* (OH + H)/Si(100)-(2×1) (one pair per dimer, all OH on one side of the row), C atom (in C6H16HfN2; bonded to 3 H and C; one of 2 alike) of the adsorbed product of the step O-H* + O-Hf(NEtMe)3* → (O)2Hf(NEtMe)2* + HNEtMe (earlier: Hf(NEtMe)4 binds at O-H and loses NEtMe as HNEtMe), adsorbed at an areal density of 0.85/nm²: r2SCAN ΔSCF on r2SCAN+rVV10 geometries (remark: its lab check passed, but had no case like this; the product may have lower forms) core-level C 1s binding energy (from the vacuum level of the adsorbate-free surface, calibrated to one measured line) 289.40 eV
* alpha-aluminum(III) oxide (R-3c, No. 167), Fe_Al defect, charge -2, spin 3/2, about C3 symmetry, nucleus: O with 3 Al at 1.78 to 1.89 Å and 1 Fe at 2.29 Å, 2.29 Å from the atom with the most spin, mean of 3 alike: r2SCAN on HSE06 geometries quadrupole coupling eQVzz/h of ¹⁷O 2.62 MHz, net spin on the atom (in its Voronoi cell) 0.032 electrons